La on Si's site with added H near the interface of nitrided SiO2 on the polar faces of 4H-SiC, depth 2.9 Å into 4H-SiC measured from interface 1, the (0001) Si face of 4H-SiC facing nitrided SiO2 by r²SCAN (remark: one site in one model; one charge is only metastable; a broken-symmetry spin state; not checked against measurements) => transition level above valence band of 4H-SiC (+2/+1) -0.28 eV